Simulation summary

When ZrIr2Au (P4/mmm) (+2% uniaxial strain along [001]) is calculated with WC, the density of states within about 0.2 eV of the Fermi level is 0.777 states/eV per atom and the mean Fermi velocity is 3.343 10⁵ m/s.

We ran SOGGA on ordered Ta0.5Nb0.5Mo (Pmmm) ((010) in-plane biaxial strain of -3%) and found that its density of states within about 0.2 eV of the Fermi level is 0.623 states/eV per atom, its mean Fermi velocity is 7.301 10⁵ m/s, its energy relative to the unstrained cell is 34.70 meV/atom and its mean in-plane stress, positive in tension is -11.60 GPa.

When Fe2CoAl2Ga2 (Fmmm) (-4.5% biaxial strain in the (001) plane) is calculated with AM05, the density of states within about 0.2 eV of the Fermi level is 0.508 states/eV per atom.

When Sc3Au2Zn2Sn2 (Cm) is calculated with r2SCAN, the density of states within about 0.2 eV of the Fermi level is 0.503 states/eV per atom, the shear modulus (Hill average) is 42.88 GPa, the Young's modulus (Hill average) is 111.3 GPa, the Poisson's ratio (Hill average) is 0.298, the longitudinal speed of sound in a polycrystal is 4.212 km/s and the transverse speed of sound in a polycrystal is 2.258 km/s.